First-principles data

We ran HSE06+D3 on TiAs2S6 [R3] and found that its V/N is 24 Å³ per atom.
We ran DFT-PBEsol on CsTiO6I [P312] (-1% biaxial strain in the (0001) plane) and found that its V/N is 17 Å³ per atom.